DFT results

Compound  Symmetry  Case  Method  Remark  Result
KClF6  R-3  -  HSE06  -  calculated direct gap E_g,dir 4.488 eV
pyrite-type MgO2  -  +3% uniaxial strain along [001]  AM05  -  cell volume per atom 9.7 Å³ per atom
NaAl2BiO6  R3  -  MACE-MPA-0 (machine-learned potential)  -  formation energy -2.15 eV per atom
Li4BaSb2  R-3m  -  HSE06  without LO-TO splitting  maximum zone-center phonon frequency (no LO-TO splitting) 370 cm-1
Ga9NAs8  P31m  +0.8% biaxial strain in the (10-10) plane  PET-MAD-S 1.6+D3(BJ) (machine-learned potential)  -  cell volume per atom 21.2 Å³ per atom
LaPdZnGa2  I-4m2  -  r²SCAN+D3(BJ)-ATM  -  DOS near E_F (about ±0.2 eV) 0.600 states/eV per atom
K2Li4BiSb  Pmm2  -0.75% uniaxial strain along [001]  HSE06  -  maximum first-shell bond length around potassium 3.857 Å; mean transverse strain ε_trans 0.211 %
Ta3Nb3CN2  P3m1  -  r²SCAN+SOC  -  formation energy -0.85 eV per atom
IrAg2Cu3  P2/m  -  r2SCAN  -  cell volume per atom 13.8 Å³ per atom
CoIr7  Fm-3m  -  r2SCAN  -  unit-cell edge length a 7.641 Å; crystal density 20.91 g/cm³; average nearest-neighbour interatomic distance 2.702 Å
Ga5N2P2As  R3m  -  MACE-MPA-0 (machine-learned potential)  -  B_0 88 GPa
Hf5ZrAs8  I-4  -  PET-OMAD-S (machine-learned potential)  -  formation energy -0.88 eV per atom
ZrZnSn2  P4/mmm  at 1.5 GPa  PBEsol  without LO-TO splitting  maximum zone-center phonon frequency (no LO-TO splitting) 193 cm-1
La2AlInO6  P21/c  -  PBEsol  -  formation energy -2.95 eV per atom
Ga3AlP2As2  R3m  -  HSE06  -  calculated direct gap E_g,dir 1.948 eV
V2PtC  R3m  -  r²SCAN-L  -  cell volume per atom 11.9 Å³ per atom
D019 Mg3Y  P63/mmc  -  r2SCAN  -  DOS near E_F (about ±0.2 eV) 0.757 states/eV per atom
Ru2AgNi  P4mm  -  SCAN  -  formation energy 0.28 eV per atom
KLiBe2P2  P-3m1  -  PET-OMAD-S+D3(BJ) (machine-learned potential)  -  Hill-averaged shear modulus G_H 47.55 GPa; VRH Young's modulus 111.2 GPa; C11 190.8 GPa; C12 41.49 GPa; C13 13.98 GPa; C33 63.42 GPa
Rb2MgGeO4  I-4  -  SevenNet-l3i5 (machine-learned potential)  -  B_0 54 GPa
Bi2Te3-type In2Te3  R-3m  +2.4% uniaxial strain along [0001]  rVV10  -  DOS near E_F (about ±0.2 eV) 0.346 states/eV per atom; strain energy 1.843 meV per atom; uniaxial normal stress (compression negative) 0.732 GPa
Sr2NiAuN  P4/mmm  -  HSE06  doubtful: it includes the strain energy of another functional's geometry  formation energy -0.52 eV per atom
Mg3Cu2In  P4/mmm  -  r2SCAN  -  cell volume per atom 17.6 Å³ per atom
Mg2PtSi  P63/mmc  on the lattice of Mg2PtAl  HISS  -  calculated VBM–CBM gap 0.00 eV